Simulation summary

4H-SiC (space group P63mc), vacancy of Si next to interstitial F, 4H polytype, charge -1, spin 1, on the hexagonal site of Si, about Cs symmetry, nucleus: C with 3 Si at 1.81 to 1.83 Å, with the most spin, mean of 3 alike / r2SCAN on HSE06 geometries / net spin within the atom's Voronoi cell 0.526 electrons
IGZO (InGaZnO4) (space group P2/m), indium monovacancy adjacent to a silicon substitutional on gallium (V_In–Si_Ga), Ga and Zn ordered in rows, charge -1, spin 1/2, on the In site with 6 O at a mean 2.19 Å, about C1 symmetry, nucleus: Si with 4 O at 1.62 to 1.68 Å, part of the defect, 3.82 Å from the atom with the most spin / PBEsol on HSE06 geometries / net spin within the atom's Voronoi cell 0.000 electrons